First-principles data

| crystal | symmetry | case | method | remark | substitution energy E_sub [eV] |
|---|---|---|---|---|---|
| TiGe3Si2N8 | Pm | S substituting for N (site 2 of 8), 1 in 24 | DFT-r2SCAN | doubtful: it includes the strain energy of another functional's geometry | 2.60 |
| SnGe2 | P3m1, no. 156 | Al substituting for Ge (next to 4 Sn), 1/16 substitution | PET-OMat-S (machine-learned potential) | - | 0.42 |
| cubic silicon diarsenide | - | Se substituting for As, 1/16 substitution | rev-vdW-DF2 | doubtful: it includes the strain energy of another functional's geometry | -0.13 |
| WSiC2 | P3m1, no. 156 | P substituting for C (next to 4 Si), 1 in every 16, with -0.5% equibiaxial strain parallel to (0001) in the ordered crystal's frame | DFT-PBEsol | - | 0.98 |